Simulation summary

CaPt₈P₂ (C2/m) by r²SCAN → permittivity at 633 nm (ε1) -4.1, permittivity at 633 nm (ε2) 20
C24H38Br2NiO2P2 (P-1) by r²SCAN+rVV10 → elastic constant (C11) 21.5 GPa, elastic constant (C12) 6.9 GPa, elastic constant (C13) 8.4 GPa, elastic constant (C22) 17.7 GPa, elastic constant (C23) 9.7 GPa, elastic constant (C33) 24.6 GPa
LaY₂Mg₃ (P4/mmm) by r²SCAN → elastic constant (C11) 47.4 GPa, elastic constant (C12) 33.9 GPa, elastic constant (C13) 33.8 GPa, elastic constant (C33) 44.1 GPa, elastic constant (C44) 35.8 GPa, elastic constant (C66) 38.3 GPa
CrAu4Zn3 (R-3m) by r²SCAN → bulk modulus 130 GPa